Computed values

According to r2SCAN+U+rVV10, Cl₆CoNiRb₂ [P4/mmm, tetragonal] has an enthalpy of formation of -1.5 eV atom⁻¹.

According to r2SCAN, CrLi₄N₄Ni [P2/c, monoclinic] has a density of 3.11 g cm⁻³, an E_compound − E_competing phases of 209 meV per atom and an energy of cohesion of 3.79 eV atom⁻¹.

At the PBE level, Gd3(BO3)S3 [P-1] shows an enthalpy of formation of -2.6 eV atom⁻¹.

At the PBE level, PdRhO2 [R-3m] shows a density of 8.11 g cm⁻³, an E_compound − E_competing phases of 38 meV per atom, an energy of cohesion of 4.48 eV atom⁻¹ and a total density of states (TDOS) at EF of 0.18 per eV per atom.

According to HSE06+D3, chlorine cyanide [Pmmn, orthorhombic] has a calculated band gap Eg of 7.4 eV.

According to HSE06, F₇KTe [Cmcm, orthorhombic] has a calculated band gap Eg of 5.8 eV.

According to a study of an altermagnet's splitting in HSE06 (with r2SCAN's k-mesh correction), iron(III) antimonate [P4̄2₁m, tetragonal] (remark: from a coarse k-mesh) has an average altermagnetic splitting ⟨ΔE⟩ from HSE06 of 0.143 eV.

At the r2SCAN level, ordered Ba₀.₅Sr₀.₅O₂ [I4̄2d, tetragonal] shows a volume per atom of 17 A^3/atom.

At the r2SCAN+D3 level, LaSb3F12 [R3m] shows a density of 5.17 g cm⁻³ and an E_compound − E_competing phases of 56 meV per atom.

At the r2SCAN level, Cu₂P₅Y₃Zn₂ [R3m, rhombohedral] shows a volume per atom of 19 A^3/atom.

At the PBE level, CrI₆Mo [Fdd2, orthorhombic] shows a density of 4.96 g cm⁻³, an E_compound − E_competing phases of 61 meV per atom and an energy of cohesion of 2.59 eV atom⁻¹.

According to r2SCAN, perovskite calcium zirconium sulfide [Pnma, orthorhombic] has a volume per atom of 22 A^3/atom.

According to HSE06, chalcopyrite magnesium silicon arsenide has a volume per atom of 23 A^3/atom.

At the r2SCAN+rVV10 level, BaBi₃Sr [Pnna, orthorhombic] shows a net spin moment of 0.0 μB/atom.

At the r2SCAN+rVV10 level, rubidium hexafluoroplatinate(IV) [P3̄m1, trigonal] shows a volume per atom of 16 A^3/atom.

At the r2SCAN level, CuPd₃Zn₂ [P4/mmm, tetragonal] shows a net spin moment of 0.0 μB/atom.

According to r2SCAN, CeIrPt₂ [P4/mmm, tetragonal] has a volume per atom of 17 A^3/atom.

At the r2SCAN level, Ga₉La₃Rh₄Ru₂ [Cmmm, orthorhombic] shows a volume per atom of 18 A^3/atom.

According to r2SCAN+rVV10, CaGe(OH)6 [R3] has a net spin moment of 0.0 μB/atom.

At the r2SCAN level, Cu₂MgTe₂ [P3̄m1, trigonal] shows a calculated band gap Eg of 0.6 eV.

According to r2SCAN, LuNi₂Zr [Amm2, orthorhombic] has a net spin moment of 0.0 μB/atom.

At the r2SCAN level, Li₁₁MoO₄₀Tc₉ [Amm2, orthorhombic] shows a q_Bader(O) of -0.91 e.

At the r2SCAN level, Ru2Si [I4/mmm] shows a net spin moment of 0.0 μB/atom.

According to an optimally tuned hybrid with spin-orbit coupling, KNa₂P₂Rb₃ [P3m1, trigonal] has a calculated band gap Eg of 1.3 eV.